Simulation summary

2H-MoS2 (P63/mmc) with O on 2.08% of the S sites (7.7×10²⁰ cm⁻³), bulk layered crystal, periodic array of neutral dopants, at the undoped r2SCAN+rVV10 lattice, no spin-orbit coupling / HSE06 on r2SCAN+rVV10 geometries (remark: this method missed its lab check; other states lie between the host-like edges) / calculated bandgap shift upon doping, measured between the host-like band edges: 0.015 eV
monoclinic ZrO2 in P21/c, Ga on Zr's site next to Nb on Zr's site, charge -1, spin 1/2, about C1 symmetry, nucleus: Nb with 7 O at 1.99 to 2.28 Å, part of the defect and with the most spin / PBEsol on HSE06 geometries (remark: transition-metal guests' couplings missed their lab check; much of the isotropic part may be the PAW potential's error; the PAW potential put a test molecule's isotropic part far off; the orbital term is left out, and may be large) / A_iso(⁹³Nb): -110 MHz
CHNH₂ adsorbate on Mo₅Si₃(110), Si-terminated / RPBE//rev-vdW-DF2 (remark: the same calculation in rev-vdW-DF2 missed its lab check) / formation energy referenced to gas-phase CH₄, NH₃ and H₂: 1.54 eV
substitutional nitrogen impurity (N_O) in an amorphous oxide of In and Zn in the atomic ratio 1:1 / DD-PBE0 (remark: a learned potential made the glass; not checked against measurements, and a related check on crystals missed; the sites that gave a value needn't be typical) / O vacancy filling energy standard deviation across sites (½N₂ as the source, initial charge 0, final charge -1, Fermi energy at the CBM): 0.36 eV
(111) face of silicon with every top atom singly terminated by hydrogen and a subsequent HF loading of 1.7 nm⁻², recoil ejection of H from the surface, outermost H coordinated to 1 Si of the surface, one run after a 4.474 eV kick straight out along the normal, lateral cell area 1.15 nm², 0 K / r2SCAN molecular dynamics / surface-normal KE of H (t = 1.88 fs): 3.80 eV / surface-normal KE of H (t = 4.05 fs): 2.40 eV / surface-normal KE of H (t = 6.83 fs): 1.15 eV / surface-normal KE of H (t = 10.54 fs): 0.59 eV / surface-normal KE of H (t = 16 fs): 0.32 eV
MoOCl₄* dissociation to MoOCl₃* + Cl* on Si/Mo(321) with 5.4 Si atoms/nm², periodic surface cell of 1.11 square nanometres / harmonic transition-state theory on r2SCAN+rVV10//rev-vdW-DF2 (remark: the same calculation in rev-vdW-DF2 missed its lab check on clean surfaces' barriers; it may split as it lands; may be too fast, as any rise to the separated fragments isn't counted; further bonds break past the saddle) / log10(k1/s⁻¹), forward step, T = 200 °C: 11.4 / log10(k1/s⁻¹), forward step, T = 300 °C: 11.6 / log10(k1/s⁻¹), forward step, T = 400 °C: 11.8
amorphous oxide with a metal composition of In:Ga:Zn = 4:1:1, O atom (bonded to 4 In; to 3 In without the defect; 3.32 Å from the defect) at an O vacancy holding one H (charge -1; as H on metal; the missing O was bonded to 4 In; nearest metals In at 1.6 Å, In at 2.0 Å, In at 2.3 Å, In at 2.7 Å and In at 3.8 Å) / r²SCAN (remark: not checked against measurements; a learned potential made the glass; it may ionize in a larger cell; metals trap two of the electrons, and in HSE06 such forms are almost never as stable as charge +1; without the cell's charged background, about 0.2 eV higher per unit of positive charge; with the core hole its sign may differ) / initial-state O 1s core-level binding energy shift relative to the O average in the defect-free film: -0.04 eV / O 1s binding energy shift in the initial-state approximation, relative to the same atom without the defect: -0.14 eV
H_O in a-SnZnO (Sn:Zn = 1:2), avg. over sites / HISS (remark: a learned potential made the glass; not checked against measurements) / ΔE_fill per H from H₂ gas, empty vacancy q = 0, filled vacancy q = +1, EF at CBM (negative = energetically favourable): 0.16 eV / ΔE_fill per H from H₂ gas, empty vacancy q = +2, filled vacancy q = +1, EF at CBM (negative = energetically favourable): -1.18 eV